Crystal; Space group; Theory; Longest distance from Pb to its first shell of neighbours [Å]
Pb2Zn2S3Te; Amm2; HSE06; 3.397
PbO2; Pnma; r2SCAN; 2.315